Simulation summary

Calculations on K2Dy2NpSe6 [C2/m] with r2SCAN+rVV10 yield a nearest neighbours (Np–Se) of 2.83 Å, a nearest neighbours (Dy–Se) of 2.86 Å and a nearest neighbours (K–Se) of 3.29 Å. With DFT-HSE06, we obtain for AlEuH$_6$Na [F$\bar{4}$3m] a calculated band gap of 2.0 eV. With r2SCAN+rVV10, we obtain for C$_{12}$H$_{10}$Cl$_2$HgN$_4$O$_2$ [P2/c] an elastic constant (C46) of 1.9 GPa. Calculations on Ba$_3$O$_7$U$_2$ [C2] with r2SCAN+U yield an energy above hull of 42 meV/atom and a density of 7.41 g/cm³.